Q: What does PBEsol on HSE06 geometries give for a lanthanum–strontium defect pair (La_Zr–Sr_Hf) in ordered Hf₀.₅Zr₀.₅O₂ (Pc) (polar orthorhombic phase, Hf and Zr in alternate (001) planes, charge 0, spin 1/2, about C1 symmetry, nucleus: Zr with 7 O at 2.11 to 2.19 Å, 2.14 Å from the atom with the most spin) (remark: the defect's images may have set the spin's place)?
A: The ⁹¹Zr nuclear quadrupole coupling constant (NQCC) is 8.72 MHz and the Voronoi spin population of the atom is -0.005 electrons.

Task: estimate the PBEsol on HSE06 geometries result for a silicon–titanium defect pair (Si_Zr–Ti_Zr) in m-zirconia (charge -1, spin 1/2, about C1 symmetry, nucleus: Zr with 7 O at 2.06 to 2.29 Å, 3.34 Å from the atom with the most spin) (remark: not checked against measurements).
Answer: ⁹¹Zr nuclear quadrupole coupling constant (NQCC) -21.6 MHz